Cd2ZnS2Se (Imm2), +3% uniaxial strain along [100], other dimensions held by PBEsol -> hole mass (harmonic mean over directions) 0.323 m_e, energy relative to the unstrained cell 5.564 meV/atom, uniaxial stress, positive in tension 2.715 GPa
trigonal SnTaS2Se2 (P3m1), -0.8% biaxial strain in the (0001) plane by PBE+D3(BJ) -> strain normal to the (0001) plane 0.447 %
lonsdaleite (carbon) by GW (G0W0@PBE) -> calculated band gap 4.7 eV; vs measured: C (diamond): band gap 5.5 eV (indirect, CVD diamond, EELS)
hexagonal RuHfN2 (P-6m2) by PBEsol -> volume 11 Å³ per atom
antifluorite Li2Se (Fm-3m) by RPBE+D3 (remark: without LO-TO splitting) -> highest zone-center phonon 346 cm⁻¹
triclinic Mn3OF5 (P-1), +4.5% biaxial strain in the (001) plane by PBE (remark: not the ground state) -> calculated band gap 0.0 eV
cubic ordered Mg0.75Zn0.25O (P-43m), -1.5% biaxial strain in the (001) plane, other dimensions held by PET-OMat-S (machine-learned potential) -> energy relative to the unstrained cell 4.436 meV/atom, mean in-plane stress, positive in tension -3.987 GPa
ordered Sn0.5Ge0.5O, two-dimensional (2D) nanosheet by PBEsol (remark: doubtful) -> electron affinity 3.3 eV
monoclinic BiSbSeTe2 (P21/m) by PBE+D3(BJ) -> lattice constant a 7.356 Å, lattice constant b 4.243 Å, lattice constant c 10.15 Å, density 7.177 g/cm³, mean distance to the nearest neighbour 2.990 Å, β of the conventional cell 103.9 °
orthorhombic antimony selenoiodide (SbSeI) (Pnma), -1.2% biaxial strain in the (100) plane by PET-OMAD-S+D3(BJ) (machine-learned potential) -> energy relative to the unstrained cell 1.578 meV/atom, mean in-plane stress, positive in tension -0.779 GPa
tetragonal WTiNa2O6 (P4/mmm) by LDA -> density of states within about 0.2 eV of the Fermi level 0.069 states/eV per atom
rhombohedral TaCu3Te3Se (R3m), +2.4% biaxial strain in the (10-10) plane, other dimensions held by r²SCAN -> calculated band gap 1.2 eV